Calculated properties

polar orthorhombic (Pca21) Hf₀.₅Zr₀.₅O₂ with Be on 9.38% of the cation sites and compensating vacancies on 4.69% of the O sites, unstressed, disorder represented by a single Zr₁₅Hf₁₄Be₃O₆₁ quasirandom cell
functional: r2SCAN
remark: not checked against measurements
average high-frequency dielectric constant ε_∞: 4.65

amorphous HfO₂ with 6.7 OH per 100 Å² of surface, reaction [C2H5O]* + MoO2Cl2 → Cl* + [C2H5O]MoO2Cl at a full inhibitor layer of ethanol (bound by EtOH + OH* → C2H5O* + H2O; 5.9 per nm²), 1.19 nm² surface unit cell
functional: optB88-vdW//r2SCAN+rVV10
remark: not checked against measurements; one patch of a glass that a learned potential made
reaction energy from the separated reactants to the separated products: -0.21 eV